## amorphous Al<sub>2</sub>O<sub>3</sub> with 7.2×10¹⁴ OH/cm², reaction ethanedithiol → C2H5S2* + H* (by S-H scission; ethanedithiol = 1,2-ethanedithiol), 1.11 nm² cell, gas at 10 Pa
transition-state theory on r2SCAN+rVV10 results
remark: this method missed its lab check on sticking probabilities; one patch of a glass that a learned potential made; the slab has a lower form; with estimated vibrations
log10 of the first-order pre-exponential factor for reaction of the adsorbed species in s⁻¹ at 250 °C: 11.4
base-10 logarithm of the unimolecular rate constant from the adsorbed state in s⁻¹ at 250 °C: 5.2